Calculated properties

crystal & system & theory & remark & out-of-plane IR intensity per cell [km/mol] \\
\hline
(NH₂ + H)/Si(100)-(2×1) with one pair on every dimer and all pairs oriented alike along the row & band of the Si-H stretch of SiH bonded to three Si (3 modes per cell) at the reacting site after the step N-H* + HfCl4 → N-HfCl3* + HCl, A_cell = 1.2 nm² & r2SCAN+rVV10 & not checked against measurements; this method's intensities are noisy on Si and Ge, and weak ones by twofold or more; the product may have lower forms & 28 \\
α-cristobalite SiO2(101) with 4.9 NH2 per nm² & band of the N-H stretch of NH bonded to Hf and Si (one mode per cell) at the reacting site after the step N-H* + HfCl4 → N-HfCl3* + HCl, 1.6 nm² cell & rev-vdW-DF2 & not checked against measurements; one of several forms of this termination; the product may have lower forms & 0.4 \\
β-Si3N4(0001) with 6.0 NH2 and 6.0 NH per nm² & band of the C-H stretch of CH3 bonded to N (the 3rd highest in wavenumber of 3 such; 3 modes per cell) at the reacting site after the step N-H* + SiMe2(NMe2)2 → N-SiMe(NMe2)2* + CH4, 1.5 nm² cell & rev-vdW-DF2 & not checked against measurements; the product may have lower forms & 120 \\